Relaxed structures from a DFT study of Be on Ga's site at the threading edge (a-type) dislocation in GaN (P63mc)

They can include metastable forms and reference structures, such as a clean host or a free molecule. Learned potentials proposed many of the starting structures, and made any amorphous part.

The defect in the dipole's cell (BeGa339N340, charge -1), relaxed in r2SCAN:
680
Lattice="27.1054 0 -0.0001 1.511 27.6512 -0.0001 0 0 10.3674" pbc="T T T"
Ga 19.522 1.541 -0.001
Ga 22.859 1.595 0.002
Ga 12.828 1.759 -0.001
Ga 26.248 1.752 0.004
Ga 2.558 1.937 0.003
Ga 9.433 1.944 0
Ga 5.999 2.122 -0.001
Ga 21.162 4.274 -0.001
Ga 24.464 4.351 0
Ga 4.123 4.736 0.004
Ga 7.871 4.751 0.003
Ga 22.718 7.035 0
Ga 25.908 7.147 0
Ga 1.944 7.354 0.001
Ga 21.072 9.776 0
Ga 24.161 9.856 0.005
Ga 27.191 10.049 0.007
Ga 11.898 10.129 -0.001
Ga 3.01 10.377 0.001
Ga 22.573 12.575 0.003
Ga 25.582 12.772 0.007
Ga 1.439 13.062 0.007
Ga 10.528 13.122 -0.001
Ga 4.449 13.267 0.005
Ga 7.514 13.285 0.003
Ga 24.006 15.477 0.007
Ga 26.972 15.775 0.011
Ga 2.89 15.975 0.011
Ga 9.047 16.013 0.003
Ga 5.967 16.055 0.007
Ga 25.316 18.483 0.029
Ga 1.264 18.685 0.016
Ga 10.625 18.745 0.001
Ga 4.375 18.795 0.011
Ga 7.506 18.814 0.006
Ga 18.877 21.073 0
Ga 23.158 21.112 0.022
Ga 26.498 21.338 0.009
Ga 2.659 21.491 0.01
Ga 9.119 21.541 0.001
Ga 5.895 21.558 0.005
Ga 21.029 23.679 0.002
Ga 24.544 23.901 0.012
Ga 27.953 24.102 0.008
Ga 4.202 24.245 0.005
Ga 7.51 24.285 0.002
Ga 22.718 26.48 0.003
Ga 15.951 26.644 -0.001
Ga 26.141 26.66 0.007
Ga 2.447 26.844 0.006
Ga 12.56 26.833 -0.001
Ga 5.839 26.995 0.002
Ga 9.181 26.992 0
N 17.977 9.814 1.943
N 21.077 9.78 1.945
N 24.167 9.864 1.949
N 14.907 9.952 1.944
N 11.878 10.141 1.945
N 27.207 10.058 1.949
N 3.033 10.378 1.93
N 8.943 10.415 1.927
N 5.987 10.65 1.906
N 19.524 12.563 1.929
N 22.567 12.593 1.938
N 16.504 12.707 1.932
N 25.574 12.786 1.946
N 13.507 12.912 1.939
N 1.431 13.071 1.945
N 10.531 13.133 1.938
N 4.435 13.294 1.936
N 7.525 13.313 1.934
N 21.024 15.311 1.912
N 18.049 15.441 1.904
N 24.002 15.494 1.937
N 15.079 15.682 1.929
N 12.084 15.877 1.938
N 2.88 15.992 1.948
N 9.055 16.029 1.942
N 5.966 16.068 1.946
N 19.576 18.194 1.867
N 22.415 18.176 1.912
N 16.685 18.437 1.91
N 13.68 18.619 1.934
N 7.507 18.82 1.95
N 10.619 18.756 1.944
N 18.729 21.024 1.904
N 15.501 21.295 1.922
N 12.313 21.448 1.945
N 19.523 1.52 1.965
N 16.198 1.577 1.964
N 22.857 1.567 1.968
N 12.826 1.737 1.964
N 26.252 1.725 1.968
N 2.564 1.913 1.97
N 9.427 1.924 1.968
N 5.999 2.09 1.976
N 17.885 4.271 1.96
N 21.165 4.259 1.961
N 24.472 4.333 1.964
N 14.592 4.365 1.961
N 0.73 4.496 1.967
N 11.249 4.53 1.965
N 4.17 4.709 1.976
N 7.822 4.726 1.975
N 19.525 7.006 1.954
N 22.733 7.03 1.956
N 16.325 7.07 1.954
N 25.953 7.146 1.959
N 13.124 7.208 1.955
N 2.091 7.362 1.957
N 9.895 7.409 1.955
N 5.211 7.797 1.956
N 6.781 7.806 1.956
N 26.963 15.791 1.952
N 25.332 18.503 1.962
N 1.271 18.697 1.956
N 4.378 18.802 1.953
N 23.281 21.118 1.967
N 26.555 21.345 1.953
N 2.677 21.486 1.959
N 9.112 21.539 1.953
N 5.9 21.553 1.957
N 21.036 23.61 1.983
N 17.529 23.834 1.96
N 24.56 23.873 1.977
N 14.134 24.057 1.954
N 27.966 24.082 1.969
N 4.206 24.227 1.966
N 10.807 24.212 1.959
N 7.51 24.272 1.962
N 19.355 26.442 1.969
N 22.715 26.444 1.974
N 15.951 26.616 1.964
N 26.144 26.629 1.971
N 2.45 26.817 1.968
N 12.557 26.812 1.962
N 5.836 26.972 1.969
N 9.183 26.97 1.967
Ga 17.854 0.651 2.591
Ga 21.193 0.654 2.594
Ga 14.482 0.806 2.591
Ga 24.585 0.816 2.596
Ga 0.891 1.002 2.598
Ga 11.091 0.999 2.593
Ga 4.312 1.174 2.594
Ga 7.685 1.173 2.592
Ga 16.222 3.425 2.591
Ga 19.522 3.368 2.592
Ga 22.83 3.415 2.594
Ga 12.889 3.578 2.592
Ga 26.185 3.563 2.596
Ga 2.484 3.753 2.6
Ga 9.504 3.766 2.597
Ga 5.998 3.968 2.599
Ga 17.911 6.116 2.592
Ga 21.135 6.103 2.593
Ga 14.69 6.21 2.591
Ga 24.372 6.175 2.595
Ga 0.527 6.333 2.595
Ga 11.454 6.373 2.591
Ga 3.817 6.533 2.596
Ga 8.178 6.552 2.595
Ga 19.52 8.848 2.593
Ga 16.404 8.914 2.592
Ga 22.647 8.87 2.596
Ga 25.753 8.985 2.6
Ga 13.327 9.054 2.594
Ga 1.696 9.19 2.602
Ga 10.293 9.243 2.597
Ga 4.609 9.555 2.595
Ga 7.378 9.569 2.593
Ga 21.054 11.614 2.591
Ga 17.979 11.651 2.587
Ga 24.123 11.7 2.598
Ga 14.948 11.8 2.588
Ga 27.143 11.904 2.599
Ga 11.947 11.995 2.59
Ga 3.002 12.201 2.599
Ga 8.973 12.239 2.594
Ga 5.985 12.407 2.597
Ga 19.504 14.385 2.578
Ga 22.557 14.416 2.595
Ga 16.505 14.549 2.577
Ga 25.564 14.623 2.6
Ga 13.526 14.764 2.584
Ga 1.426 14.905 2.602
Ga 10.529 14.967 2.591
Ga 4.441 15.1 2.601
Ga 7.505 15.119 2.597
Ga 20.978 17.115 2.568
Ga 18.071 17.269 2.562
Ga 23.965 17.309 2.611
Ga 15.134 17.532 2.577
Ga 26.914 17.628 2.612
Ga 12.116 17.717 2.587
Ga 2.851 17.816 2.603
Ga 5.949 17.89 2.598
Ga 9.051 17.854 2.594
Be 19.454 19.687 2.596
Ga 17 20.262 2.574
Ga 25.049 20.322 2.609
Ga 13.864 20.451 2.574
Ga 28.214 20.522 2.597
Ga 4.308 20.63 2.595
Ga 7.505 20.65 2.592
Ga 10.692 20.587 2.585
Ga 19.18 22.801 2.587
Ga 22.894 22.915 2.618
Ga 15.765 23.106 2.577
Ga 26.326 23.157 2.603
Ga 2.57 23.314 2.597
Ga 12.434 23.276 2.584
Ga 5.87 23.386 2.594
Ga 9.147 23.372 2.589
Ga 21.027 25.509 2.593
Ga 17.613 25.672 2.586
Ga 24.473 25.712 2.595
Ga 14.211 25.887 2.587
Ga 27.891 25.912 2.597
Ga 4.173 26.066 2.595
Ga 7.51 26.113 2.592
Ga 10.841 26.051 2.589
Ga 22.166 19.823 2.846
N 19.666 19.757 4.133
N 17.914 6.12 4.545
N 21.129 6.108 4.547
N 14.713 6.209 4.544
N 24.348 6.179 4.547
N 0.447 6.324 4.545
N 11.536 6.36 4.542
N 3.562 6.492 4.526
N 8.438 6.51 4.524
N 19.517 8.838 4.537
N 16.405 8.9 4.536
N 22.642 8.86 4.54
N 13.341 9.035 4.536
N 25.739 8.968 4.54
N 1.662 9.166 4.537
N 10.333 9.219 4.534
N 4.538 9.538 4.507
N 7.452 9.553 4.506
N 17.969 11.628 4.526
N 21.056 11.592 4.53
N 24.137 11.673 4.536
N 14.935 11.773 4.529
N 27.16 11.875 4.539
N 11.94 11.971 4.534
N 3.002 12.191 4.53
N 8.977 12.23 4.526
N 5.988 12.369 4.517
N 19.5 14.35 4.509
N 22.585 14.374 4.525
N 16.481 14.509 4.514
N 25.603 14.579 4.536
N 13.509 14.738 4.528
N 1.446 14.887 4.54
N 10.518 14.952 4.532
N 4.453 15.08 4.535
N 7.498 15.099 4.532
N 21.053 17.038 4.48
N 18.046 17.202 4.485
N 24.043 17.242 4.529
N 15.12 17.505 4.519
N 12.105 17.701 4.533
N 2.869 17.803 4.545
N 9.044 17.842 4.538
N 5.952 17.881 4.542
N 16.933 20.266 4.522
N 25.169 20.34 4.548
N 13.833 20.451 4.532
N 4.324 20.633 4.55
N 10.679 20.587 4.541
N 7.505 20.652 4.546
N 15.758 23.141 4.546
N 12.427 23.298 4.549
N 17.851 0.679 4.559
N 21.198 0.686 4.561
N 14.477 0.841 4.555
N 24.59 0.856 4.559
N 0.893 1.038 4.561
N 11.088 1.03 4.557
N 4.317 1.211 4.565
N 7.679 1.208 4.563
N 16.222 3.443 4.553
N 19.521 3.386 4.554
N 22.829 3.436 4.555
N 12.894 3.597 4.553
N 26.179 3.587 4.556
N 2.472 3.77 4.564
N 9.516 3.78 4.562
N 5.999 4.03 4.576
N 26.944 17.609 4.55
N 22.371 19.83 4.634
N 1.16 20.527 4.551
N 19.19 22.919 4.551
N 22.921 22.964 4.583
N 26.342 23.196 4.57
N 2.578 23.341 4.56
N 5.871 23.405 4.555
N 9.143 23.389 4.551
N 21.039 25.548 4.569
N 17.605 25.726 4.553
N 24.484 25.766 4.561
N 14.204 25.925 4.552
N 27.899 25.956 4.561
N 4.18 26.1 4.561
N 7.51 26.139 4.557
N 10.833 26.082 4.555
Ga 4.885 7.715 5.091
Ga 7.111 7.728 5.09
Ga 19.626 18.152 5.074
Ga 16.719 18.42 5.142
Ga 18.729 21.05 5.067
Ga 19.522 1.539 5.183
Ga 16.196 1.598 5.181
Ga 22.859 1.594 5.185
Ga 12.828 1.76 5.182
Ga 26.25 1.756 5.187
Ga 2.559 1.94 5.187
Ga 9.432 1.946 5.183
Ga 6 2.124 5.183
Ga 17.885 4.284 5.181
Ga 21.162 4.274 5.183
Ga 14.599 4.377 5.179
Ga 24.464 4.35 5.183
Ga 0.711 4.51 5.182
Ga 11.269 4.54 5.178
Ga 4.124 4.737 5.188
Ga 7.871 4.752 5.186
Ga 19.523 7.011 5.182
Ga 22.718 7.034 5.183
Ga 16.337 7.071 5.18
Ga 25.908 7.146 5.183
Ga 13.171 7.205 5.178
Ga 1.945 7.353 5.184
Ga 10.046 7.397 5.181
Ga 17.975 9.807 5.181
Ga 21.072 9.775 5.184
Ga 14.912 9.94 5.181
Ga 24.162 9.853 5.189
Ga 27.193 10.044 5.19
Ga 11.897 10.127 5.183
Ga 3.011 10.376 5.184
Ga 8.97 10.413 5.181
Ga 5.99 10.574 5.172
Ga 19.519 12.551 5.177
Ga 22.574 12.574 5.186
Ga 16.494 12.69 5.175
Ga 25.589 12.759 5.191
Ga 13.502 12.894 5.178
Ga 1.441 13.059 5.189
Ga 10.527 13.121 5.183
Ga 4.45 13.266 5.188
Ga 7.514 13.284 5.186
Ga 21.031 15.285 5.171
Ga 18.042 15.42 5.164
Ga 24.032 15.452 5.194
Ga 15.078 15.663 5.167
Ga 26.978 15.772 5.192
Ga 12.079 15.861 5.18
Ga 2.895 15.974 5.193
Ga 9.046 16.012 5.187
Ga 5.969 16.054 5.19
Ga 22.466 18.093 5.219
Ga 25.341 18.496 5.188
Ga 13.69 18.606 5.173
Ga 1.285 18.689 5.197
Ga 10.619 18.745 5.184
Ga 4.384 18.796 5.193
Ga 7.508 18.814 5.189
Ga 23.467 21.154 5.214
Ga 15.484 21.299 5.177
Ga 26.625 21.362 5.204
Ga 2.702 21.498 5.193
Ga 9.112 21.543 5.185
Ga 12.307 21.45 5.178
Ga 5.907 21.561 5.189
Ga 21.042 23.645 5.191
Ga 17.53 23.871 5.175
Ga 24.572 23.929 5.198
Ga 14.137 24.082 5.177
Ga 27.973 24.121 5.194
Ga 10.807 24.231 5.182
Ga 4.211 24.252 5.189
Ga 7.512 24.289 5.186
Ga 19.351 26.465 5.179
Ga 22.72 26.475 5.184
Ga 15.949 26.647 5.18
Ga 26.148 26.669 5.19
Ga 12.557 26.839 5.182
Ga 2.452 26.852 5.189
Ga 5.841 26.999 5.186
Ga 9.18 26.995 5.184
N 19.579 18.122 7.016
N 18.574 21.136 7.037
N 19.524 1.523 7.149
N 16.198 1.579 7.148
N 12.824 1.741 7.148
N 17.885 4.273 7.144
N 21.165 4.26 7.145
N 24.472 4.334 7.148
N 14.591 4.366 7.145
N 11.248 4.531 7.148
N 19.525 7.006 7.138
N 22.733 7.029 7.14
N 16.325 7.07 7.137
N 25.954 7.144 7.142
N 13.124 7.208 7.139
N 2.093 7.361 7.141
N 9.895 7.409 7.138
N 5.212 7.797 7.14
N 6.781 7.806 7.139
N 17.977 9.813 7.126
N 21.077 9.779 7.129
N 24.169 9.86 7.132
N 14.907 9.951 7.128
N 11.878 10.141 7.128
N 27.21 10.053 7.133
N 3.035 10.376 7.114
N 8.943 10.415 7.111
N 5.988 10.649 7.089
N 19.525 12.56 7.113
N 22.571 12.585 7.122
N 16.502 12.703 7.117
N 25.582 12.774 7.131
N 13.507 12.911 7.123
N 1.434 13.068 7.129
N 10.532 13.132 7.122
N 4.437 13.293 7.12
N 7.526 13.312 7.118
N 21.034 15.298 7.093
N 18.045 15.428 7.099
N 24.026 15.47 7.129
N 15.079 15.681 7.112
N 26.974 15.785 7.135
N 12.084 15.877 7.122
N 2.887 15.99 7.132
N 9.056 16.029 7.126
N 5.969 16.067 7.13
N 22.494 18.109 7.126
N 16.684 18.438 7.089
N 25.368 18.504 7.137
N 13.677 18.62 7.117
N 1.293 18.699 7.14
N 4.387 18.802 7.137
N 7.51 18.821 7.134
N 10.618 18.756 7.128
N 15.466 21.304 7.131
N 12.302 21.449 7.132
N 2.7 21.491 7.147
N 9.111 21.54 7.138
N 5.907 21.555 7.143
N 17.509 23.872 7.142
N 14.129 24.065 7.139
N 10.806 24.214 7.143
N 7.511 24.274 7.147
N 15.944 26.628 7.146
N 12.555 26.815 7.146
N 22.859 1.57 7.152
N 26.255 1.729 7.152
N 2.565 1.915 7.154
N 9.426 1.925 7.152
N 5.999 2.091 7.16
N 0.732 4.497 7.151
N 4.17 4.71 7.159
N 7.822 4.726 7.158
N 23.531 21.192 7.153
N 26.619 21.352 7.16
N 21.042 23.621 7.165
N 24.581 23.908 7.162
N 27.976 24.092 7.154
N 4.21 24.231 7.15
N 19.355 26.447 7.152
N 22.72 26.452 7.156
N 26.151 26.64 7.155
N 2.453 26.821 7.153
N 5.837 26.974 7.153
N 9.183 26.972 7.151
Ga 19.925 19.943 7.601
Ga 22.16 19.965 7.597
Ga 21.019 17.104 7.739
Ga 18.07 17.266 7.719
Ga 16.98 20.261 7.732
Ga 19.156 22.871 7.745
Ga 17.854 0.656 7.773
Ga 21.194 0.659 7.776
Ga 14.478 0.814 7.775
Ga 24.588 0.823 7.781
Ga 0.892 1.005 7.782
Ga 11.09 1.001 7.777
Ga 4.312 1.175 7.778
Ga 7.685 1.174 7.776
Ga 16.222 3.427 7.775
Ga 19.522 3.37 7.776
Ga 22.83 3.417 7.778
Ga 12.887 3.581 7.776
Ga 26.186 3.566 7.78
Ga 2.485 3.754 7.784
Ga 9.504 3.767 7.781
Ga 5.998 3.968 7.784
Ga 17.91 6.117 7.776
Ga 21.135 6.103 7.777
Ga 14.69 6.211 7.775
Ga 24.372 6.175 7.778
Ga 0.527 6.333 7.779
Ga 11.454 6.373 7.775
Ga 3.818 6.533 7.78
Ga 8.178 6.552 7.779
Ga 19.52 8.848 7.776
Ga 16.403 8.914 7.776
Ga 22.648 8.869 7.78
Ga 25.754 8.982 7.784
Ga 13.326 9.054 7.778
Ga 1.699 9.188 7.786
Ga 10.293 9.243 7.781
Ga 4.61 9.554 7.779
Ga 7.378 9.569 7.777
Ga 21.055 11.612 7.774
Ga 17.979 11.65 7.77
Ga 24.127 11.695 7.782
Ga 14.947 11.798 7.772
Ga 27.149 11.897 7.784
Ga 11.947 11.995 7.774
Ga 3.005 12.199 7.782
Ga 8.973 12.238 7.778
Ga 5.987 12.406 7.78
Ga 19.51 14.384 7.759
Ga 22.567 14.408 7.774
Ga 16.501 14.543 7.761
Ga 25.581 14.608 7.785
Ga 13.526 14.764 7.767
Ga 1.435 14.901 7.784
Ga 10.53 14.967 7.775
Ga 4.445 15.098 7.784
Ga 7.507 15.118 7.781
Ga 24.018 17.292 7.794
Ga 15.134 17.533 7.754
Ga 26.936 17.625 7.784
Ga 12.115 17.716 7.77
Ga 2.863 17.814 7.787
Ga 5.954 17.889 7.782
Ga 9.052 17.854 7.778
Ga 25.114 20.317 7.809
Ga 1.141 20.522 7.791
Ga 13.848 20.45 7.766
Ga 4.319 20.63 7.783
Ga 7.507 20.65 7.778
Ga 10.688 20.586 7.772
Ga 22.926 22.922 7.787
Ga 15.759 23.115 7.76
Ga 26.334 23.163 7.781
Ga 2.574 23.317 7.781
Ga 12.432 23.278 7.767
Ga 5.871 23.387 7.778
Ga 9.147 23.373 7.774
Ga 21.034 25.519 7.769
Ga 17.604 25.697 7.771
Ga 24.48 25.729 7.783
Ga 14.209 25.892 7.772
Ga 27.894 25.917 7.783
Ga 4.175 26.068 7.78
Ga 7.511 26.115 7.776
Ga 10.84 26.053 7.774
N 20.244 19.859 9.648
N 17.85 0.684 9.742
N 21.198 0.688 9.745
N 14.477 0.839 9.74
N 24.587 0.85 9.745
N 0.89 1.032 9.746
N 11.089 1.026 9.741
N 4.316 1.208 9.749
N 7.679 1.206 9.747
N 16.221 3.445 9.737
N 19.522 3.388 9.738
N 22.83 3.437 9.739
N 12.894 3.596 9.737
N 26.178 3.584 9.741
N 2.471 3.768 9.748
N 9.517 3.779 9.746
N 17.914 6.12 9.729
N 21.129 6.109 9.731
N 14.713 6.21 9.728
N 24.348 6.179 9.731
N 0.447 6.324 9.729
N 11.537 6.36 9.726
N 3.561 6.492 9.71
N 8.438 6.51 9.708
N 19.517 8.839 9.721
N 16.404 8.901 9.72
N 22.643 8.861 9.724
N 13.342 9.037 9.72
N 25.739 8.97 9.725
N 1.66 9.168 9.722
N 10.333 9.219 9.718
N 4.537 9.539 9.691
N 7.452 9.554 9.69
N 17.968 11.629 9.71
N 21.055 11.595 9.714
N 24.136 11.677 9.721
N 14.938 11.779 9.714
N 27.153 11.884 9.725
N 11.941 11.973 9.718
N 3 12.194 9.714
N 8.977 12.231 9.71
N 5.987 12.37 9.701
N 19.498 14.349 9.691
N 22.581 14.376 9.706
N 16.492 14.526 9.7
N 25.584 14.602 9.725
N 13.514 14.742 9.712
N 1.439 14.891 9.724
N 10.52 14.953 9.716
N 4.45 15.082 9.719
N 7.498 15.101 9.716
N 21.027 17.023 9.663
N 18.084 17.251 9.655
N 23.979 17.299 9.727
N 15.142 17.513 9.7
N 26.914 17.616 9.731
N 12.115 17.704 9.717
N 2.854 17.806 9.73
N 9.046 17.844 9.723
N 5.947 17.883 9.726
N 21.804 19.878 9.675
N 17.13 20.248 9.695
N 13.896 20.446 9.724
N 28.186 20.522 9.748
N 4.299 20.633 9.738
N 10.699 20.587 9.728
N 7.503 20.653 9.733
N 19.212 22.916 9.725
N 15.781 23.128 9.728
N 26.307 23.176 9.748
N 2.563 23.333 9.744
N 12.438 23.292 9.732
N 5.867 23.402 9.739
N 9.146 23.386 9.735
N 21.035 25.566 9.749
N 17.609 25.723 9.741
N 14.21 25.915 9.737
N 27.89 25.943 9.747
N 4.176 26.094 9.745
N 7.509 26.136 9.742
N 10.836 26.077 9.74
N 5.998 4.028 9.76
N 24.932 20.311 9.768
N 22.864 22.952 9.759
N 24.472 25.75 9.752
Ga 4.884 7.715 10.275
Ga 7.111 7.728 10.274
Ga 18.054 15.438 10.339
Ga 19.639 18.122 10.338
Ga 16.736 18.418 10.341
Ga 15.583 21.279 10.342
Ga 16.195 1.6 10.365
Ga 17.885 4.285 10.365
Ga 14.598 4.378 10.363
Ga 0.71 4.51 10.366
Ga 11.27 4.54 10.362
Ga 19.523 7.011 10.366
Ga 16.337 7.072 10.364
Ga 13.171 7.206 10.362
Ga 10.046 7.398 10.364
Ga 17.974 9.809 10.365
Ga 14.913 9.944 10.364
Ga 8.97 10.414 10.365
Ga 5.989 10.575 10.356
Ga 19.517 12.551 10.361
Ga 16.498 12.699 10.358
Ga 13.503 12.896 10.362
Ga 21.028 15.274 10.357
Ga 15.08 15.667 10.354
Ga 12.082 15.862 10.364
Ga 22.389 18.143 10.352
Ga 13.704 18.602 10.36
Ga 12.34 21.445 10.362
Ga 17.541 23.866 10.362
Ga 14.149 24.069 10.362
Ga 10.812 24.225 10.365
Ga 19.35 26.474 10.364
